C6H8N10O10 in P-1, No. 2, +1.6% biaxial strain in the (010) plane, other dimensions held; HSE06+D3; average nearest-neighbour interatomic distance 1.203 Å; shortest bond length from H to its first coordination sphere 1.022 Å; longest H bond length in the first coordination shell 1.028 Å
MgSc2N (magnesium scandium nitride) in P63/mmc, No. 194, +3% biaxial strain in the (0001) plane, other dimensions held; r²SCAN; average nearest-neighbour interatomic distance 2.533 Å; shortest bond length from Mg to its first coordination sphere 3.335 Å; longest Mg bond length in the first coordination shell 3.355 Å
MnZn3Te2Se2 in Cmm2, No. 35, on the lattice of MnNi3Te2Se2; PBEsol; average nearest-neighbour interatomic distance 2.430 Å; Zn-site bond length averaged over the 6 nearest neighbours 2.539 Å
RbFeGaF6 in P312, +1.2% shear strain between [0001] and [1-100]; HSE06; average nearest-neighbour interatomic distance 2.024 Å; shortest bond length from Rb to its first coordination sphere 2.828 Å; longest Rb bond length in the first coordination shell 2.864 Å
intermetallic Co4NiAl3 in P4mm, No. 99, +2.25% shear strain between [001] and [100]; PBEsol; average nearest-neighbour interatomic distance 2.379 Å; shortest bond length from Ni to its first coordination sphere 2.354 Å; longest Ni bond length in the first coordination shell 2.543 Å
YbMnSb2 (ytterbium manganese antimonide) in P4/nmm, No. 129, spins up-up-down-down; PBEsol; average nearest-neighbour interatomic distance 2.859 Å
Sb3AsSe3 in R-3m, on the lattice of Sb3AsTe3; r2SCAN+D3(BJ); average nearest-neighbour interatomic distance 2.844 Å; Se-site bond distance averaged over the first neighbor shell 2.932 Å
intermetallic CrZn in P4/nmm, No. 129, on the lattice of CrAl; r²SCAN; average nearest-neighbour interatomic distance 2.461 Å; Zn-site bond length averaged over the 14 nearest neighbours 2.767 Å
Ta2Si5C7 in R3m, No. 160, on the lattice of Ti2Si5C7; r²SCAN; average nearest-neighbour interatomic distance 1.896 Å; Ta-site bond length averaged over the 4 nearest neighbours 2.046 Å
TiMoFe2As4 in Pm, on the lattice of CrMoFe2As4; r²SCAN; average nearest-neighbour interatomic distance 2.449 Å; Ti-site bond length averaged over the 6 nearest neighbours 2.547 Å
Al8Pb in I4/mmm, on the lattice of Al8Ge; r²SCAN; average nearest-neighbour interatomic distance 2.704 Å; Pb-site bond length averaged over the 12 nearest neighbours 2.927 Å
intermetallic BaIrGa2 in Cmmm, No. 65; r²SCAN (remark: doubtful); average nearest-neighbour interatomic distance 2.756 Å